{"compound": "wurtzite AlN", "space_group": "P63mc", "system": "O on N's site next to a vacancy of N, charge +1, spin 1/2, about Cs symmetry, nucleus: N with 4 Al at 1.88 to 1.89 Å, 4.75 Å from the atom with the most spin, mean of 2 alike", "method": "HSE06", "principal ¹⁴N hyperfine value (smallest in size) [MHz]": 10.6, "principal ¹⁴N hyperfine value (middle in size) [MHz]": 10.7, "principal ¹⁴N hyperfine value (largest in size) [MHz]": 15.1, "core-polarization part of the isotropic ¹⁴N hyperfine coupling [MHz]": -1.20}
{"compound": "sinoite (Si2N2O)", "system": "missing Si atom (V_Si), charge +1, spin 1/2, about C1 symmetry, nucleus: N with 2 N at 1.29 to 1.31 Å, part of the defect, 2.8 Å from the atom with the most spin", "method": "HSE06", "remark": "the state is in doubt", "principal ¹⁴N hyperfine value (smallest in size) [MHz]": 0.71, "principal ¹⁴N hyperfine value (middle in size) [MHz]": 0.77, "principal ¹⁴N hyperfine value (largest in size) [MHz]": 1.39, "core-polarization part of the isotropic ¹⁴N hyperfine coupling [MHz]": 0.00}